DFT results

With a collision-limit estimate on CCSD(T)//PBE0-D3(BJ), we obtain for the gas-phase reaction [GaMe2(OH)]2 → 2 GaMe2(OH) (remark: not checked against measurements) a log10 of an upper bound on the high-pressure rate constant in s⁻¹ at 200 °C of 0.5, a log10 of an upper bound on the high-pressure rate constant in s⁻¹ at 300 °C of 3.9 and a log10 of an upper bound on the high-pressure rate constant in s⁻¹ at 400 °C of 6.3.
With r2SCAN-D4//PBE0-D3(BJ), we obtain for the gas-phase reaction PtCl4 → PtCl3 + Cl (remark: not checked against measurements; the functionals disagree widely) a bond dissociation enthalpy at 298 K of 220.6 kJ/mol.
With transition-state theory on optB88-vdW//r2SCAN+rVV10, we obtain for tricarbonyl(trimethylenemethane)ruthenium adsorbed on a full inhibitor layer of hexanethiol (bound by HexSH → C6H13S* + ½ H2; 5.6 per nm²), less one molecule per cell, on bare TiN(100) surface (1.78 nm² cell) (remark: not checked against measurements; its electronic state is in doubt; with estimated vibrations) a decadic logarithm of the molecular desorption rate constant in s⁻¹ at 150 °C of 9.8, a decadic logarithm of the molecular desorption rate constant in s⁻¹ at 250 °C of 11.3 and a decadic logarithm of the molecular desorption rate constant in s⁻¹ at 350 °C of 12.3.
Calculations on B-doped rocksalt GaN with 2.08% of the cation sites substituted (stress-free, one quasi-random Ga47BN48 cell) with HSE06 on r2SCAN+rVV10 geometries (remark: not checked against measurements) yield a valence band offset relative to the wurtzite phase (anion-aligned) of 0.16 eV and a lowest unoccupied level relative to that of the wurtzite phase, aligned at the anions of -1.10 eV.